Simulation summary

Task: estimate the DFT (LDA) result for Cu5NiCo2 (#139) (remark: doubtful: it includes the strain energy of another functional's geometry).
Answer: mixing enthalpy with respect to Pm-3m Ni3Co and Pm-3m Cu3Co 17.21 meV per atom